First-principles data

[PBEsol] potassium tellurate(IV) (P321, no. 150): lowest optical phonon at the zone centre (negative if imaginary) = 63.61 cm⁻¹, mean electronic relative permittivity = 2.887, long-wavelength refractive index (mean over directions) = 1.699, birefringence (extraordinary less ordinary index) = -0.061
[r2SCAN+D3(BJ)] AlClBrI (P21/m, no. 11) (remark: without LO-TO splitting): highest zone-center phonon frequency = 551 cm-1
[TM] Ti2Si3 (Fdd2, no. 43) (remark: doubtful: it includes the strain energy of another functional's geometry): formation energy = -0.7 eV/atom
[PBEsol+DMFT] VNbN2 (Pmm2, no. 25), SL with (m, n) = (1, 1): largest lasting moment of a d shell in the paramagnet = 0.079 μB, largest instantaneous moment of a d shell = 1.672 μB, mass enhancement of the quasiparticles = 1.193
[TPSS] Al3B2As5 (Imm2, no. 44), with the lattice vectors of Ga3B2As5: computed band gap = 0.8 eV
[LDA (VWN)] Co3Pt2 (R-3m, no. 166): density of states within about 0.2 eV of the Fermi level = 1.020 states/eV per atom, spin polarisation near the Fermi level = -63.22 %, largest spin moment on one atom = 1.843 μB
[PET-OMAD-S (machine-learned potential)] Sr2CuGe (Amm2): lowest optical phonon at the zone centre (negative if imaginary) = 61.73 cm⁻¹
[r2SCAN+SOC] Al2SbAs (P4/mmm), +2.4% uniaxial strain along [110]: density of states within about 0.2 eV of the Fermi level = 0.467 states/eV per atom, mean Fermi velocity = 6.163 10⁵ m/s, uniaxial stress, positive in tension = 2.617 GPa
[HSE06] AlWO4 (Cmmm, no. 65), (010) in-plane biaxial strain of +2.4%: computed band gap = 0.0 eV
[PET-OMat-S (machine-learned potential)] InScAl3Sb5 (Imm2): lowest optical phonon at the zone centre (negative if imaginary) = 28.99 cm⁻¹
[optPBE-vdW] Sn3Ge8Pb (P3m1): volume = 29 Å³/atom
[r2SCAN+rVV10] W2TiMoTe8 (P3m1): volume = 26 Å³/atom